compound & symmetry & system & theory & remark & result & experiment \\
\hline
(100) VSiSb surface & P4/nmm, #129 & 5.3 Å film & HSE06 & doubtful & N(E) within ~0.2 eV of E_F 0.259 states/eV per atom & - \\
(10-10) VAl5 surface & P6322, #182 & 4.2 Å film & r2SCAN+D3(BJ) & - & N(E) within ~0.2 eV of E_F 0.491 states/eV per atom; maximum local spin moment 2.449 Bohr magnetons & - \\
(110) Li4IrO5 surface & I4/m, #87 & 9.4 Å film & HSE06 & - & N(E) within ~0.2 eV of E_F 0.261 states/eV per atom & - \\
Nb3B4 & Immm & (010) surface, 8.2 Å film & PBEsol & - & N(E) within ~0.2 eV of E_F 0.531 states/eV per atom & - \\
ZrTi2Nb6 & C2/m, #12 & - & PBEsol & - & N(E) within ~0.2 eV of E_F 1.634 states/eV per atom; modulus of rigidity (Hill average) 25.42 GPa; Hill Young's modulus E_H 72.18 GPa; polycrystalline Poisson's ratio ν (Hill average) 0.420; v_L (polycrystal) 4.872 km/s; isotropic aggregate V_S 1.811 km/s & - \\
RuIrCo3 & - & (010) film, about 7 Å thick (on the ordered crystal's own axes), with Ni for the outermost Co & PBEsol & - & N(E) within ~0.2 eV of E_F 1.534 states/eV per atom; electron spin polarization in an energy window around E_F -9.66 %; maximum local spin moment 0.977 Bohr magnetons & - \\
(10-10) NiAuSn6 surface & R-3, #148 & 9.2 Å film & r2SCAN & - & N(E) within ~0.2 eV of E_F 0.396 states/eV per atom & - \\
Mg2Zn2Al & - & thin film exposing the (100) face, about 13 Å thick (on the ordered crystal's own axes), with In for the outermost Mg & mBEEF & - & N(E) within ~0.2 eV of E_F 0.402 states/eV per atom & - \\
plutonium monoantimonide & Fm-3m, #225 & - & PBEsol+SOC & - & N(E) within ~0.2 eV of E_F 3.488 states/eV per atom; maximum local spin moment 4.627 Bohr magnetons; largest absolute orbital contribution to an atom's magnetic moment 3.003 Bohr magnetons & ordered moment = 0.63 μB (for Pu) \\
(11-20) IrNi2Sb6 surface & P-31m, #162 & 6.6 Å film & PBEsol & - & N(E) within ~0.2 eV of E_F 0.601 states/eV per atom & - \\
Ti2Al & P-62m & - & PBEsol & - & N(E) within ~0.2 eV of E_F 0.715 states/eV per atom & - \\
(110) HfZrCoNi surface & Amm2, #38 & 7.6 Å film & vdW-DF2 & - & N(E) within ~0.2 eV of E_F 0.884 states/eV per atom & - \\
CaMg2Cu4 & - & thin film exposing the (100) face, about 8 Å thick (on the ordered crystal's own axes), with Ag for the outermost Cu & r2SCAN & doubtful & N(E) within ~0.2 eV of E_F 0.299 states/eV per atom & - \\
(100) W2Mo13 surface & P-1, #2 & 10.2 Å film & r2SCAN & - & N(E) within ~0.2 eV of E_F 0.708 states/eV per atom & - \\
Ni5GeAs2 & Immm & - & LDA & - & N(E) within ~0.2 eV of E_F 0.697 states/eV per atom & - \\
(001) TaNiB surface & Cmcm, #63 & 6.1 Å film & PBEsol & doubtful & N(E) within ~0.2 eV of E_F 0.767 states/eV per atom & - \\
LaYNi4Sn2 & P-6m2, #187 & - & r2SCAN & - & N(E) within ~0.2 eV of E_F 0.675 states/eV per atom & - \\
CaNiSb2 & P4/nmm & (100) surface, 10.8 Å film & LDA & doubtful & N(E) within ~0.2 eV of E_F 0.672 states/eV per atom & - \\
(100) Co2NiB surface & I-4, #82 & 8.4 Å film & HISS & - & N(E) within ~0.2 eV of E_F 0.166 states/eV per atom; electron spin polarization in an energy window around E_F 30.94 %; maximum local spin moment 2.161 Bohr magnetons & - \\
(001) Ca8Y surface & I4/mmm, #139 & 10.9 Å film & LDA & doubtful & N(E) within ~0.2 eV of E_F 1.444 states/eV per atom & - \\
(001) Fe2Ir5Ni2 surface & C2/m, #12 & 11.1 Å film & LDA & not the ground state & N(E) within ~0.2 eV of E_F 1.282 states/eV per atom; electron spin polarization in an energy window around E_F -1.97 %; maximum local spin moment 2.925 Bohr magnetons & - \\
MnAl2Ge & - & thin film exposing the (001) face, about 8 Å thick (on the ordered crystal's own axes), with Tl for the outermost Al & PBEsol & - & N(E) within ~0.2 eV of E_F 0.713 states/eV per atom; electron spin polarization in an energy window around E_F -61.49 %; maximum local spin moment 2.344 Bohr magnetons & - \\
HfZrCuSi4 & - & thin film exposing the (001) face, about 7 Å thick (on the ordered crystal's own axes), with Zn for the outermost Cu & PBEsol & - & N(E) within ~0.2 eV of E_F 0.420 states/eV per atom & - \\
(001) CaNiSi2 surface & Cmcm, #63 & 3.9 Å film & r2SCAN & - & N(E) within ~0.2 eV of E_F 0.596 states/eV per atom & - \\
PdCu4 & C2/m & (010) surface, 7.3 Å film & r2SCAN & - & N(E) within ~0.2 eV of E_F 0.309 states/eV per atom & - \\
Ba2Rh2Zn & R-3m, #166 & - & PBEsol & - & N(E) within ~0.2 eV of E_F 0.956 states/eV per atom & - \\
(010) triiron boride surface & Pnma, #62 & 16.3 Å film & PBEsol & - & N(E) within ~0.2 eV of E_F 0.894 states/eV per atom; electron spin polarization in an energy window around E_F -5.09 %; maximum local spin moment 2.469 Bohr magnetons & - \\
Co2Hf3Si4 & C2/m, #12 & - & r2SCAN & - & N(E) within ~0.2 eV of E_F 0.524 states/eV per atom & - \\
(010) Y2IrSi surface & Amm2, #38 & 4.1 Å film & PBEsol & - & N(E) within ~0.2 eV of E_F 1.055 states/eV per atom & - \\
(001) Co5Se8 surface & F-43m, #216 & 4.8 Å film & r2SCAN-L & - & N(E) within ~0.2 eV of E_F 0.759 states/eV per atom & - \\
Pu2Pt2In & P4/mbm & (100) surface, 11.3 Å film & optB86b-vdW & not the ground state & N(E) within ~0.2 eV of E_F 3.122 states/eV per atom; electron spin polarization in an energy window around E_F 82.05 %; maximum local spin moment 5.339 Bohr magnetons & - \\
La6PtSe5 & C2/m & (010) surface, 19.1 Å film & r2SCAN+SOC & - & N(E) within ~0.2 eV of E_F 0.629 states/eV per atom & - \\